Computed values

According to PBE, a (111) surface slab of iron (Fe) (roughly 8 Å in thickness, outermost Fe sites occupied by Mn) has a mean nearest-neighbour distance of 2.427 Å, a vertical distance between the top and bottom atoms of 7.677 Å and a substituent–host nearest-neighbor distance in the film of 2.559 Å.